crystal & space group & method & result \\
\hline
CdHgZn8S2Te8 & Cm & PET-OMAD-S (machine-learned potential) & highest Gamma-point phonon wavenumber of the calculated cell 299.5 cm⁻¹; mixing enthalpy with respect to R3m HgZn$_{4}$STe$_{4}$ and R3m CdZn$_{4}$STe$_{4}$ 0.037 meV atom⁻¹ \\
Sc3AlAs4S16 & I-4 & PET-OMat-S (machine-learned potential) & highest Gamma-point phonon wavenumber of the calculated cell 443.6 cm⁻¹ \\
Ba3Rh3Cu2IrSn6 & F222 & PET-MAD-S 1.6 (machine-learned potential) & highest Gamma-point phonon wavenumber of the calculated cell 203.0 cm⁻¹ \\
tetragonal ThCs$_{2}$I$_{2}$Br$_{4}$ & I4/mmm, no. 139 & PET-OMat-S (machine-learned potential) & highest Gamma-point phonon wavenumber of the calculated cell 181.9 cm⁻¹ \\